First-principles data

Compound & Space group & System & Theory & Remark & Result \\
\hline
hexagonal HfOsGe & P-62m, No. 189 & r2SCAN lattice parameters and atomic positions & r2SCAN + spin-orbit coupling + Boltzmann transport with a constant mean free path & not checked against measurements & orbital magnetoresistance with the field perpendicular to the current (three-axis average, field × mean free path = 100 T nm) 1.9 %; orbital magnetoresistance with the field perpendicular to the current (three-axis average, field × mean free path = 1000 T nm) 55 %; longitudinal orbital MR (three-axis average, field × mean free path = 100 T nm) 0.86 %; longitudinal orbital MR (three-axis average, field × mean free path = 1000 T nm) 16 % \\
an O vacancy with added F near the interface of amorphous HfO2 on amorphous In2O3 & - & 2.0 Å into the amorphous HfO2 from interface 1 & HSE06 & one site in one model; a lower structure may be missing; not checked against measurements & energy required to remove the F atom to a free atom, with the Fermi level at the VBM of amorphous In2O3 2.70 eV; binding energy of F relative to a free F atom (positive if bound), Fermi level at midgap of amorphous In2O3 3.71 eV; detachment energy of fluorine as a free atom when the Fermi level lies at the conduction band edge of amorphous In2O3 4.73 eV \\